rSCAN gives TiIrO₄ (#47) (uniaxial strain ε = +2% along [010]) a density of states within about 0.4 eV of the Fermi level of 0.270 states/eV per atom.

DFT-LDA gives Cr5Te8 (C2/m) (-1% biaxial strain in the (001) plane) (remark: doubtful) a density of states within about 0.4 eV of the Fermi level of 0.488 states/eV per atom.

DFT (PBEsol) gives WMo₂N₃ (#187) (under biaxial strain of +2% in the (112̄0) plane) a density of states within about 0.4 eV of the Fermi level of 0.486 states/eV per atom, an energy relative to the unstrained cell of 18.66 meV/atom and a mean in-plane stress, positive in tension of 14.84 GPa.

BLYP predicts that HfTa₃O₈ (#71) has a density of states within about 0.4 eV of the Fermi level of 0.430 states/eV per atom.

PBE+D3(BJ) gives VNb₃S₄Se₄ (#164) (under biaxial strain of -1% in the (0001) plane) a density of states within about 0.4 eV of the Fermi level of 0.530 states/eV per atom, a spin polarisation near the Fermi level of 1.40 %, an energy relative to the unstrained cell of 2.275 meV/atom and a mean in-plane stress, positive in tension of -1.817 GPa.

DFT (PBEsol) gives Cu₅In (#25) a density of states within about 0.4 eV of the Fermi level of 0.302 states/eV per atom.

rev-vdW-DF2 gives Mo₄Se₃Te₅ (#6) (pressure: 4 GPa) (remark: doubtful: the average over energy may be far from the value at the Fermi level itself, and can even change the other way) a density of states within about 0.4 eV of the Fermi level of 0.347 states/eV per atom.

DFT (PBE) predicts that ZrMnSn₂ (#25) (magnetic ordering: ferromagnetic) has a density of states within about 0.4 eV of the Fermi level of 0.718 states/eV per atom, a spin polarisation near the Fermi level of -19.02 % and a largest spin moment on one atom of 3.085 μB.

DFT (PBEsol) predicts that In₃Al₃N₂As₄ (#156) (pressure: 1.5 GPa) has a density of states within about 0.4 eV of the Fermi level of 0.117 states/eV per atom.

DFT (PBE) predicts that Au₃Bi₂PS₆ (#164) (remark: doubtful) has a density of states within about 0.4 eV of the Fermi level of 0.254 states/eV per atom.

DFT (PBE) predicts that HfZr₅O₆ (#174) has a density of states within about 0.4 eV of the Fermi level of 0.082 states/eV per atom.

r2SCAN meta-GGA gives NiCo2S4 (Fd-3m) a density of states within about 0.4 eV of the Fermi level of 0.488 states/eV per atom.

SCAN predicts that Ta₆WB₇ (#12) has a density of states within about 0.4 eV of the Fermi level of 0.214 states/eV per atom.

DFT (PBEsol) gives CrMo₅N₆ (#164) a density of states within about 0.4 eV of the Fermi level of 0.565 states/eV per atom.

DFT (PBEsol) predicts that Sc2FeO3S (P-6m2) (spins ferromagnetic) has a density of states within about 0.4 eV of the Fermi level of 0.281 states/eV per atom, a spin polarisation near the Fermi level of -75.42 % and a largest spin moment on one atom of 3.110 μB.

DFT (PBEsol) gives NaFeMnO₄ (#74) (uniaxial strain ε = +1.5% along [001]) a density of states within about 0.4 eV of the Fermi level of 0.346 states/eV per atom, a spin polarisation near the Fermi level of -10.70 % and a largest spin moment on one atom of 3.821 μB.